A neutral N vacancy in GaTi3N2 (space group P63/mmc) was studied in DFT-r2SCAN, where its change in total supercell magnetisation on introducing a vacancy equals 0.00 Bohr magnetons. A neutral oxygen vacancy in scheelite-type calcium molybdenum oxide was studied in DFT-r2SCAN, where its change in total supercell magnetisation on introducing a vacancy equals 0.00 Bohr magnetons.